Computed values

near-interface N dangling bond with two Si back bonds for Si$_{3}$N$_{4}$ on polar-oriented Al$_{0.25}$Ga$_{0.75}$N, 4.8 Å into the amorphous Si3N4 from interface 2, the N face, (000-1), of Al0.25Ga0.75N against Si3N4, total charge 0, reaction: N-H + H′2 → N-H′ + HH′
functional: r2SCAN+rVV10 + transition-state theory with a kT/h prefactor
remark: one path at one site in one model; more than one step, with one saddle converged; HSE06 and r2SCAN have different tops; not checked against measurements
log10 of the forward rate constant (s⁻¹) from the ZPE-corrected barrier at 125 °C: -6.9
log10 of the forward rate constant (s⁻¹) from the ZPE-corrected barrier at 400 °C: 1.4
common logarithm of the zero-point-corrected back-reaction rate in s⁻¹ at 125 °C: -6.9
common logarithm of the zero-point-corrected back-reaction rate in s⁻¹ at 400 °C: 1.4

SiO$_{2}$/Si$_{0.75}$Ge$_{0.25}$(001) strained to Si, Si dangling bond (backed by two Si and one Ge, a model of the Pb1 centre) near the interface, 1.0 Å into the Si0.75Ge0.25 from interface 1, total charge 0, reaction: Si• + H2S → Si-SH + H
functional: r2SCAN + transition-state theory with a kT/h prefactor
remark: one path at one site in one model; an end point may not be fully relaxed; not checked against measurements
log10 of the forward rate constant (s⁻¹) from the ZPE-corrected barrier at 125 °C: -6.4
log10 of the forward rate constant (s⁻¹) from the ZPE-corrected barrier at 400 °C: 1.7

Ge dangling bond back-bonded to three O atoms near the GeO$_{2}$/Ge(001) interface, 3.7 Å into the amorphous GeO2 from interface 2, total charge 0, reaction: Ge-H + HCl → Ge-Cl + H2
functional: r2SCAN+rVV10 + transition-state theory with a kT/h prefactor
remark: one path at one site in one model; an end point may not be fully relaxed; the reactants have a lower arrangement; not checked against measurements
log10 of the forward rate constant (s⁻¹) from the ZPE-corrected barrier at 125 °C: -15.6
log10 of the forward rate constant (s⁻¹) from the ZPE-corrected barrier at 400 °C: -3.7

a Si dangling bond (backed by three O) near the interface of SiO2 on Si(001), 3.1 Å into the amorphous SiO2 from interface 1, total charge 0, reaction: Si-H + H2O → Si-OH + H2
functional: r2SCAN + transition-state theory with a kT/h prefactor
remark: one path at one site in one model; not checked against measurements
log10 of the forward rate constant (s⁻¹) from the ZPE-corrected barrier at 125 °C: -6.8
log10 of the forward rate constant (s⁻¹) from the ZPE-corrected barrier at 400 °C: 1.5
common logarithm of the zero-point-corrected back-reaction rate in s⁻¹ at 125 °C: -18.5
common logarithm of the zero-point-corrected back-reaction rate in s⁻¹ at 400 °C: -5.4

an O vacancy near the interface of amorphous HfO2 on amorphous SiO2 (model 2), 2.6 Å into the amorphous HfO2 from interface 1, total charge 0, reaction: the O vacancy + H2 → 2 H on its cations
functional: HISS + transition-state theory with a kT/h prefactor
remark: one path at one site in one model; not checked against measurements
log10 of the forward rate constant (s⁻¹) from the ZPE-corrected barrier at 125 °C: 5.3
log10 of the forward rate constant (s⁻¹) from the ZPE-corrected barrier at 400 °C: 8.7

an O vacancy near the interface of SiO2 on the polar faces of 4H-SiC, 2.6 Å into the amorphous SiO2 from interface 2, the C face, (000-1), of 4H-SiC against SiO2, total charge 0, reaction: Si-Si + H2 → Si-H + H-Si
functional: r2SCAN+rVV10 + transition-state theory with a kT/h prefactor
remark: one path at one site in one model; not checked against measurements
log10 of the forward rate constant (s⁻¹) from the ZPE-corrected barrier at 125 °C: -13.4
log10 of the forward rate constant (s⁻¹) from the ZPE-corrected barrier at 400 °C: -2.4
common logarithm of the zero-point-corrected back-reaction rate in s⁻¹ at 125 °C: -27.1
common logarithm of the zero-point-corrected back-reaction rate in s⁻¹ at 400 °C: -10.5

a Si dangling bond (backed by three Si) near the interface of HfSiO4 on Si(001), 0.5 Å into the Si from interface 2, the lower (001) face of Si against HfSiO4, total charge 0, reaction: Si• + HF → Si-F + H
functional: r2SCAN + transition-state theory with a kT/h prefactor
remark: one path at one site in one model; the released atom ends up bonded, not free; not checked against measurements
log10 of the forward rate constant (s⁻¹) from the ZPE-corrected barrier at 125 °C: -2.5
log10 of the forward rate constant (s⁻¹) from the ZPE-corrected barrier at 400 °C: 4.0
common logarithm of the zero-point-corrected back-reaction rate in s⁻¹ at 125 °C: -7.5
common logarithm of the zero-point-corrected back-reaction rate in s⁻¹ at 400 °C: 1.1

a Ga dangling bond (backed by three As) near the interface of Al2O3 on In0.5Ga0.5As(110), 1.2 Å into the In0.5Ga0.5As from interface 1, the upper (110) face of In0.5Ga0.5As against Al2O3, total charge 0, reaction: Ga-H + H′2 → Ga-H′ + HH′
functional: HSE06 + transition-state theory with a kT/h prefactor
remark: one path at one site in one model; not checked against measurements
log10 of the forward rate constant (s⁻¹) from the ZPE-corrected barrier at 125 °C: 3.7
log10 of the forward rate constant (s⁻¹) from the ZPE-corrected barrier at 400 °C: 7.7
common logarithm of the zero-point-corrected back-reaction rate in s⁻¹ at 125 °C: -2.6
common logarithm of the zero-point-corrected back-reaction rate in s⁻¹ at 400 °C: 4.0

N3≡Ga• dangling bond near the SiO$_{2}$/GaN polar-face interfaces, 0.7 Å into the GaN from interface 1, the Ga face, (0001), of GaN against SiO2, total charge 0, reaction: among the atoms of Ga-H + NH3, a step that breaks Ga-H and N-H and forms Ga-N and H-H
functional: HISS + transition-state theory with a kT/h prefactor
remark: one path at one site in one model; a more direct path may be much lower; not checked against measurements
log10 of the forward rate constant (s⁻¹) from the ZPE-corrected barrier at 125 °C: -7.2
log10 of the forward rate constant (s⁻¹) from the ZPE-corrected barrier at 400 °C: 1.3
common logarithm of the zero-point-corrected back-reaction rate in s⁻¹ at 125 °C: 8.6
common logarithm of the zero-point-corrected back-reaction rate in s⁻¹ at 400 °C: 10.6